strained cells' levels (r2SCAN, without spin-orbit coupling) run on Cu3Sn2Ge3P6 (I-43m), temperature: 600, bands: hse06, carriers: electrons, doping: 19 finished: electrons' deformation potential = 1.4 eV